Computed values

Calculations on MoO2Cl2 adsorbed on a full inhibitor layer of trimethoxy(propyl)silane (bound by Si(nPr)(OMe)3 → SiC6H15O3* + ½ H2; 1.9 per nm²), less one molecule per cell, on clean (0001) surface of ruthenium (lateral cell area 1.57 nm², under 10 Pa of gas) with transition-state theory on optB88-vdW//r2SCAN+rVV10 (remark: not checked against measurements; with estimated vibrations) yield a log10 of the equilibrium fractional coverage by the intact molecule, ignoring reactions (400 °C) of 0.0.
Calculations on butyltrihydroxysilane adsorbed on bare Mo(110) (1.12 nm² cell, gas at 10 Pa) with transition-state theory on r2SCAN+rVV10 yield a log10 of the equilibrium fractional coverage by the intact molecule, ignoring reactions (250 °C) of 0.0.
With transition-state theory on optB88-vdW//r2SCAN+rVV10, we obtain for tetrakis(dimethylamido)hafnium adsorbed on a full inhibitor layer of HCOOH (bound by HCOOH + OH* → CHO2* + H2O; 4.1 per nm²) on amorphous SiO2 with 4.1 OH per 100 Å² of surface (lateral cell area 1.45 nm², under 10 Pa of gas) (remark: not checked against measurements; one patch of a glass that a learned potential made; the slab has a lower form; with estimated vibrations) a log10 of the equilibrium fractional coverage by the intact molecule, ignoring reactions (250 °C) of -9.0.
With transition-state theory on optB88-vdW//r2SCAN+rVV10, we obtain for methoxo(methyl)bis(methylcyclopentadienyl)hafnium adsorbed on NH2/NH-terminated amorphous Si3N4 (4.3 NH2/nm², 4.3 NH/nm²) (lateral cell area 1.16 nm², under 10 Pa of gas) (remark: not checked against measurements; one patch of a glass that a learned potential made; the slab has a lower form) a log10 of the equilibrium fractional coverage by the intact molecule, ignoring reactions (250 °C) of -4.8.
Calculations on MoCl5 adsorbed on a full inhibitor layer of ethanethiol (bound by EtSH + OH* → C2H5S* + H2O; 4.5 per nm²), less one molecule per cell, on amorphous Al2O3 with 7.2 OH per 100 Å² of surface (lateral cell area 1.11 nm², under 10 Pa of gas) with transition-state theory on rev-vdW-DF2//r2SCAN+rVV10 (remark: not checked against measurements; one patch of a glass that a learned potential made; the slab has a lower form; with estimated vibrations) yield a log10 of the equilibrium fractional coverage by the intact molecule, ignoring reactions (400 °C) of -5.0.
Calculations on benzaldehyde adsorbed on clean (110) surface of tungsten (lateral cell area 1.13 nm², under 10 Pa of gas) with transition-state theory on r2SCAN+rVV10 yield a log10 of the equilibrium fractional coverage by the intact molecule, ignoring reactions (250 °C) of 0.0.
Calculations on MoOF4 adsorbed on a full inhibitor layer of aniline (bound by aniline → C6H6N* + ½ H2; 4.5 per nm²) on bare TiN(100) surface (lateral cell area 1.78 nm², under 10 Pa of gas) with transition-state theory on optB88-vdW//r2SCAN+rVV10 (remark: not checked against measurements; the adsorbed precursor is ionized, so this holds only at about one per cell; with estimated vibrations) yield a log10 of the equilibrium fractional coverage by the intact molecule, ignoring reactions (400 °C) of -6.1.
Calculations on tricarbonyl(trimethylenemethane)ruthenium adsorbed on a full inhibitor layer of trichloro(propyl)silane (bound by Si(nPr)Cl3 → SiC3H7Cl2* + Cl*; 2.0 per nm²) on clean (111) surface of copper (lateral cell area 1.48 nm², under 10 Pa of gas) with transition-state theory on r2SCAN+rVV10 (remark: not checked against measurements; with estimated vibrations) yield a log10 of the equilibrium fractional coverage by the intact molecule, ignoring reactions (250 °C) of -9.0.